First-principles data

With r2SCAN meta-GGA, we obtain for the (10-11) surface of ZrNiSn [P-62m] (no spin) a surface energy per unit area of 1.52 J/m².
Calculations on a (210)-oriented surface of Dy8Si8O27 [P2/m] with r2SCAN meta-GGA (remark: perhaps lowered by a distortion) yield a surface energy per unit area of 1.30 J/m².
With r2SCAN meta-GGA, we obtain for a (301)-oriented surface of Li2HgGaAlS5 [C2] a surface energy per unit area of 0.52 J/m².
Calculations on a (10-10)-oriented surface of CuAl2TaN4 [P-3m1] with r2SCAN meta-GGA yield a surface energy per unit area of 2.05 J/m².
Calculations on a (211)-oriented surface of Y4Ge3 [I-43d] with r2SCAN meta-GGA yield a surface energy per unit area of 1.31 J/m².
Calculations on a (110)-oriented surface of TiNb15Co16Ge12Si4 [I-43m] (no spin) with r2SCAN meta-GGA yield a surface energy per unit area of 2.60 J/m².
Calculations on a (01-11)-oriented surface of TiVMo [P3m1] with r2SCAN meta-GGA yield a surface energy per unit area of 2.39 J/m².
With r2SCAN meta-GGA, we obtain for a (111)-oriented surface of Ru7Nb9O32 [Fmm2] a surface energy per unit area of 1.54 J/m².
With r2SCAN meta-GGA, we obtain for a (110)-oriented surface of Sc2GeO5 [Pnnm] a surface energy per unit area of 0.88 J/m².
With r2SCAN meta-GGA, we obtain for the (100) surface of ZnC2O4 [P21/c] a surface energy per unit area of 0.24 J/m².
With r2SCAN+U, we obtain for a (11-1)-oriented surface of La3CuO6 [P2/m] (remark: may be polar) a surface energy per unit area of 1.04 J/m².
With r2SCAN+rVV10, we obtain for a (101)-oriented surface of Ag2CdSnSe2S2 [P2_1] (remark: perhaps lowered by a distortion) a surface energy per unit area of 0.54 J/m².
With r2SCAN+U+rVV10, we obtain for a (010)-oriented surface of cupric chromate (CuCrO4) [Cmcm] a surface energy per unit area of 0.33 J/m².
With r2SCAN meta-GGA, we obtain for the (011) surface of Sc3InO2 [Pmmn] (remark: perhaps lowered by a distortion) a surface energy per unit area of 1.21 J/m².
Calculations on the (10-1) surface of Sr11CaGdBi11Cu12S36 [Pm] with r2SCAN meta-GGA (remark: may be polar) yield a surface energy per unit area of 0.53 J/m².
Calculations on a (-125)-oriented surface of Ti7C6 [P-1] with r2SCAN meta-GGA yield a surface energy per unit area of 1.97 J/m².